1. LaY3Ag2 (space group P4/mmm), +3.6% uniaxial strain along [110], other dimensions held: DFT (r2SCAN) density of states within about 0.2 eV of the Fermi level 1.077 states/eV per atom, energy relative to the unstrained cell 8.782 meV/atom, uniaxial stress, positive in tension 2.669 GPa
2. alpha-O: DFT (LDA) computed band gap 1.41 eV